Computed values

## Sr3WO6 (P21/c), (001) surface, ending in O over 2 Sr, from the bulk band edges
HSE06 hybrid DFT results
conduction band minimum below the vacuum level: 0.89 eV

## ZnFeIrO6 (P-31c), (0001) surface, Zn-terminated, with 3 O beneath, from the bulk band edges
r2SCAN meta-GGA results
conduction band minimum below the vacuum level: 4.90 eV